First-principles data

DD-r2SCAN gives Sc(Y) in cubic Y2O3 (global-minimum configuration found for each charge state) (remark: not checked against measurements) a trace of the relaxation volume tensor for q = -1, E_F at the VBM of -4.5 Å3 and a relaxation volume of the defect with charge -1, electron chemical potential at the CBM of -9.2 Å3.